Calculated properties

[r2SCAN+rVV10] Cl8 Ga2 Li1 Na1 (I-4m2, tetragonal): principal component of the electric field gradient at the sodium site = 0.147 ×10²¹ V/m², Na-site field-gradient asymmetry parameter = 0.00, magnitude of the Na quadrupole coupling constant = 0.371 MHz, highest ν_NQR(Na) = 0.185 MHz, principal component of the electric field gradient at the lithium site = -0.013 ×10²¹ V/m², Li-site field-gradient asymmetry parameter = 0.00
[DFT (r2SCAN)] Ir6 Nb1 Zr1 (P4/mmm, tetragonal): principal component of the electric field gradient at the zirconium site = -0.11 ×10²¹ V/m², Zr-site field-gradient asymmetry parameter = 0.00, magnitude of the Zr quadrupole coupling constant = 0.472 MHz, highest ν_NQR(Zr) = 0.142 MHz, principal component of the electric field gradient at the niobium site = 0.23 ×10²¹ V/m², Nb-site field-gradient asymmetry parameter = 0.00
[r2SCAN+rVV10] Ga1 I1 Te1 (P21/c, monoclinic): principal component of the electric field gradient at the iodine site = 57.1 ×10²¹ V/m², I-site field-gradient asymmetry parameter = 0.09, magnitude of the I quadrupole coupling constant = 950 MHz, highest ν_NQR(I) = 284 MHz
[DFT (r2SCAN)] Sc8C3NSe3 (R-3m): principal component of the electric field gradient at the carbon site = 0.31 ×10²¹ V/m², C-site field-gradient asymmetry parameter = 0.48, principal component of the electric field gradient at the nitrogen site = -0.11 ×10²¹ V/m², N-site field-gradient asymmetry parameter = 0.00, magnitude of the N quadrupole coupling constant = 0.055 MHz, highest ν_NQR(N) = 0.041 MHz
[DFT (r2SCAN)] In2 Y1 (P6/mmm, hexagonal): principal component of the electric field gradient at the yttrium site = -5.22 ×10²¹ V/m², Y-site field-gradient asymmetry parameter = 0.00, principal component of the electric field gradient at the indium site = 4.10 ×10²¹ V/m², In-site field-gradient asymmetry parameter = 0.00, magnitude of the In quadrupole coupling constant = 76.5 MHz, highest ν_NQR(In) = 12.7 MHz
[DFT (r2SCAN)] B2 C1 Ni2 Pr1 (I4/mmm, tetragonal): principal component of the electric field gradient at the nickel site = 3.35 ×10²¹ V/m², Ni-site field-gradient asymmetry parameter = 0.00, magnitude of the Ni quadrupole coupling constant = 13.1 MHz, highest ν_NQR(Ni) = 6.56 MHz, principal component of the electric field gradient at the boron site = -1.22 ×10²¹ V/m², B-site field-gradient asymmetry parameter = 0.00
[r2SCAN+rVV10] SrGdCuTe2S (Cmcm): principal component of the electric field gradient at the tellurium site = 13.8 ×10²¹ V/m², Te-site field-gradient asymmetry parameter = 0.47, principal component of the electric field gradient at the sulfur site = 5.91 ×10²¹ V/m², S-site field-gradient asymmetry parameter = 0.53, magnitude of the S quadrupole coupling constant = 9.91 MHz, highest ν_NQR(S) = 5.18 MHz
[DFT (r2SCAN)] Ga4 Ir2 Ru1 Sr1 (R-3m, rhombohedral): principal component of the electric field gradient at the strontium site = -2.08 ×10²¹ V/m², Sr-site field-gradient asymmetry parameter = 0.00, magnitude of the Sr quadrupole coupling constant = 15.4 MHz, highest ν_NQR(Sr) = 2.56 MHz, principal component of the electric field gradient at the ruthenium site = -3.00 ×10²¹ V/m², Ru-site field-gradient asymmetry parameter = 0.00
[r2SCAN+rVV10] Ac1 S6 U1 Zr1 (P-31c, trigonal): principal component of the electric field gradient at the actinium site = 1.21 ×10²¹ V/m², Ac-site field-gradient asymmetry parameter = 0.02, principal component of the electric field gradient at the zirconium site = -1.84 ×10²¹ V/m², Zr-site field-gradient asymmetry parameter = 0.00, magnitude of the Zr quadrupole coupling constant = 7.81 MHz, highest ν_NQR(Zr) = 2.34 MHz
[DFT (r2SCAN)] Li1 Pd2 Sn4 Yb1 (Amm2, orthorhombic): principal component of the electric field gradient at the lithium site = -0.08 ×10²¹ V/m², Li-site field-gradient asymmetry parameter = 0.24, magnitude of the Li quadrupole coupling constant = 0.073 MHz, highest ν_NQR(Li) = 0.037 MHz
[r2SCAN+rVV10] BiAsS3 (Pnma): principal component of the electric field gradient at the bismuth site = -17.8 ×10²¹ V/m², Bi-site field-gradient asymmetry parameter = 0.36, magnitude of the Bi quadrupole coupling constant = 181 MHz, highest ν_NQR(Bi) = 29.9 MHz, principal component of the electric field gradient at the arsenic site = -8.77 ×10²¹ V/m², As-site field-gradient asymmetry parameter = 0.18
[DFT (r2SCAN)] Fe2 Nb1 Ti1 (P4/mmm, tetragonal): principal component of the electric field gradient at the titanium site = -0.31 ×10²¹ V/m², Ti-site field-gradient asymmetry parameter = 0.00, magnitude of the Ti quadrupole coupling constant = 1.83 MHz, highest ν_NQR(Ti) = 0.393 MHz, principal component of the electric field gradient at the niobium site = 0.41 ×10²¹ V/m², Nb-site field-gradient asymmetry parameter = 0.00